Simulation summary

gas-phase dissociation AsMe2(NHtBu)⁺ → AsMe(NHtBu) + CH3⁺ by ωB97M-V//ωB97X-D3(BJ) (remark: not checked against measurements) -> dissociation energy at 0 K 4.90 eV
gas-phase dissociation Sc(OH)(OiPr)2⁻ → Sc(OiPr)2 + OH⁻ by ωB97M-V//ωB97X-D3(BJ) (remark: not checked against measurements) -> dissociation energy at 0 K 3.90 eV
gas-phase dissociation Co(acac)(C2H4)⁻ → Co(acac)⁻ + C2H4, acac: acetylacetonato by ωB97M-V//ωB97X-D3(BJ) (remark: not checked against measurements) -> dissociation energy at 0 K 1.46 eV
the gas-phase dissociation Co(NH2)(cod)⁺ → Co(NH2)⁺ + cod, cod: 1,5-cyclooctadiene by ωB97M-V//ωB97X-D3(BJ) (remark: not checked against measurements) -> dissociation energy at 0 K 3.25 eV
gas-phase dissociation YCl3(NCMe)⁻ (rearranged) → YCl2(NCMe)⁻ (rearranged) + Cl, NCMe: acetonitrile by ωB97M-V//ωB97X-D3(BJ) (remark: not checked against measurements) -> dissociation energy at 0 K 3.12 eV
gas-phase dissociation Mn(OH)(acac)⁻ → Mn(acac) + OH⁻, acac: acetylacetonato by ωB97M-V//ωB97X-D3(BJ) (remark: not checked against measurements; spin-contaminated) -> dissociation energy at 0 K 3.12 eV
the gas-phase dissociation S(OiPr)2⁺ → S(OiPr) + OiPr⁺ (rearranged) by ωB97M-V//ωB97X-D3(BJ) (remark: not checked against measurements) -> dissociation energy at 0 K 0.70 eV
gas-phase dissociation Ti(NMe2)(OH)3⁺ → Ti(OH)3 + NMe2⁺ (rearranged) by ωB97M-V//ωB97X-D3(BJ) (remark: not checked against measurements) -> dissociation energy at 0 K 1.12 eV
the gas-phase dissociation NbCl5(py)⁻ → NbCl4(py) + Cl⁻, py: pyridine by ωB97M-V//ωB97X-D3(BJ) (remark: not checked against measurements) -> dissociation energy at 0 K 2.27 eV
gas-phase dissociation Co(acac)(C2H4)⁺ → Co(acac)⁺ + C2H4, acac: acetylacetonato by ωB97M-V//ωB97X-D3(BJ) (remark: not checked against measurements) -> dissociation energy at 0 K 1.68 eV
gas-phase dissociation Sn(Me-amd)2⁻ (rearranged) → Sn(Me-amd) + Me-amd⁻, Me-amd: N,N'-dimethylacetamidinato by ωB97M-V//ωB97X-D3(BJ) (remark: not checked against measurements; the ion is at best metastable; a dipole-bound anion wouldn't show in this basis) -> dissociation energy at 0 K 1.39 eV
gas-phase dissociation Cu(hfac)2⁻ → Cu(hfac)⁻ + hfac, hfac: hexafluoroacetylacetonato by ωB97M-V//ωB97X-D3(BJ) (remark: not checked against measurements) -> dissociation energy at 0 K 4.61 eV
gas-phase dissociation YCl3(NMe3)⁺ (in loosely held pieces) → YCl2(NMe3)⁺ + Cl by ωB97M-V//ωB97X-D3(BJ) (remark: not checked against measurements) -> dissociation energy at 0 K 2.13 eV
gas-phase dissociation Mg(NEtMe)2⁻ → Mg(NEtMe) + NEtMe⁻ by ωB97M-V//ωB97X-D3(BJ) (remark: not checked against measurements) -> dissociation energy at 0 K 2.65 eV
gas-phase dissociation LaCp2H⁻ → LaCpH + Cp⁻ by ωB97M-V//ωB97X-D3(BJ) (remark: not checked against measurements) -> dissociation energy at 0 K 3.07 eV
gas-phase dissociation CrO2H(NMe2)⁻ → CrO2H + NMe2⁻ by ωB97M-V//ωB97X-D3(BJ) (remark: not checked against measurements; unsure, as CCSD(T) disagrees; the double hybrid and the other functionals disagree) -> dissociation energy at 0 K 4.84 eV
gas-phase dissociation Co(CO)2(NO)(thf)⁺ → Co(CO)2(NO)⁺ + THF, thf: tetrahydrofuran by ωB97M-V//ωB97X-D3(BJ) (remark: not checked against measurements; spin-contaminated) -> dissociation energy at 0 K 1.63 eV
the gas-phase dissociation Se(NEt2)(OH)⁺ → Se(OH)⁺ + NEt2 by ωB97M-V//ωB97X-D3(BJ) (remark: not checked against measurements; the ion is at best metastable) -> dissociation energy at 0 K 3.74 eV
gas-phase dissociation P(NMe2)2⁺ → P(NMe2) + NMe2⁺ (rearranged) by ωB97M-V//ωB97X-D3(BJ) (remark: not checked against measurements) -> dissociation energy at 0 K 3.05 eV
gas-phase dissociation Pt(OH)(dmap)⁺ → Pt(OH) + dmap⁺ (rearranged), dmap: 1-dimethylamino-2-propoxo by ωB97M-V//ωB97X-D3(BJ) (remark: not checked against measurements) -> dissociation energy at 0 K 1.12 eV
gas-phase dissociation AlCl(NMe2)2⁺ → AlCl(NMe2) + NMe2⁺ (rearranged) by ωB97M-V//ωB97X-D3(BJ) (remark: not checked against measurements) -> dissociation energy at 0 K 1.81 eV
the gas-phase dissociation Zr(SiMe3)(OMe)3⁻ → Zr(SiMe3)(OMe)2⁻ + OCH3 by ωB97M-V//ωB97X-D3(BJ) (remark: not checked against measurements; a ground state's spin is unsure; the ion is at best metastable; a dipole-bound anion wouldn't show in this basis) -> dissociation energy at 0 K 4.61 eV
gas-phase dissociation Sb(OH)(OiPr)2⁺ → Sb(OiPr)2 + OH⁺ by ωB97M-V//ωB97X-D3(BJ) (remark: not checked against measurements) -> dissociation energy at 0 K 7.88 eV
the gas-phase dissociation SnCl3(SMe)⁺ → SnCl3 + SMe⁺ (rearranged) by ωB97M-V//ωB97X-D3(BJ) (remark: not checked against measurements) -> dissociation energy at 0 K 1.24 eV
gas-phase dissociation ZrH(vinyl)3⁻ (rearranged) → Zr(vinyl)3⁻ (rearranged) + H by ωB97M-V//ωB97X-D3(BJ) (remark: not checked against measurements; a ground state's spin is unsure) -> dissociation energy at 0 K 3.10 eV
gas-phase dissociation InCl2(iPr-amd)⁻ → InCl(iPr-amd) + Cl⁻, iPr-amd: N,N'-diisopropylacetamidinato by ωB97M-V//ωB97X-D3(BJ) (remark: not checked against measurements) -> dissociation energy at 0 K 1.58 eV
gas-phase dissociation Sn(Me-amd)2⁺ → Sn(Me-amd) + Me-amd⁺ (rearranged), Me-amd: N,N'-dimethylacetamidinato by ωB97M-V//ωB97X-D3(BJ) (remark: not checked against measurements) -> dissociation energy at 0 K 4.67 eV
gas-phase dissociation YCp2H⁺ (rearranged) → YCp2 + H⁺ by ωB97M-V//ωB97X-D3(BJ) (remark: not checked against measurements) -> dissociation energy at 0 K 9.66 eV
gas-phase dissociation LaCp2H⁺ (rearranged) → LaCpH + Cp⁺ by ωB97M-V//ωB97X-D3(BJ) (remark: not checked against measurements) -> dissociation energy at 0 K 6.20 eV
the gas-phase dissociation YH(NEtMe)2⁺ (rearranged) → Y(NEtMe)2 + H⁺ by ωB97M-V//ωB97X-D3(BJ) (remark: not checked against measurements) -> dissociation energy at 0 K 9.66 eV
gas-phase dissociation CoCp(vtms)⁻ → CoCp⁻ + SiMe3(vinyl), vtms: vinyltrimethylsilane by ωB97M-V//ωB97X-D3(BJ) (remark: not checked against measurements; a structure keeps a stray imaginary mode) -> dissociation energy at 0 K 2.03 eV
gas-phase PH3 elimination from Cr(CO)4(PH3)⁻ yielding Cr(CO)4⁻ by ωB97M-V//ωB97X-D3(BJ) (remark: not checked against measurements) -> dissociation energy at 0 K 1.25 eV